Simulation summary

Formula & Space group & Functional & Magnetic moment per atom [Bohr magnetons per atom] \\
\hline
Gd2MnNi2 & Immm, #71 & PBEsol+SOC & 2.3 \\